Simulation summary

* orthorhombic Ca2MgSbAs [Cmc21, orthorhombic]: r²SCAN+rVV10 effective hole mass parallel to a 0.65 m_0, m*h,b 1.1 m_0, hole eff. mass (c direction) 1.9 m_0
* BaMnSiSe4 [P21/m]: r²SCAN+rVV10 m*h,b 0.39 m_0, hole effective mass at 6° from the normal to the bc plane 4.4 m_0, mh* (6° from c) 6.1 m_0
* AuBrF6 [P21]: r²SCAN+rVV10 mh* (2° from c) 3.7 m_0, m*h,b 5.1 m_0, hole effective mass at 2° from the normal to the bc plane 10 m_0
* monoclinic NaUO(PO4) [C2/c, monoclinic]: r²SCAN+U m*h,b 33 m_0